DFT results

adsorbed NH₃ on Mo(321) with preadsorbed NH at 14.4 per nm², 1.11 nm² cell / rev-vdW-DF2 (remark: the search may have missed a lower arrangement of the layer) / shortest bond from adsorbate N to surface Mo: 2.33 Å / longest N-H bond length within the adsorbate: 1.04 Å
SiC (#186), Si interstitial at a threading edge dislocation, 4H polytype, Burgers vector 1/3⟨11-20⟩, line along [0001], glide plane (1-100), lowest core structure found, one defect per 10.1 Å of line / DFT (r2SCAN) / distance of its best site from the core's centre (charge 0): 0.2 Å / excess Voronoi volume of its best site in the clean core (charge 0): 21.8 %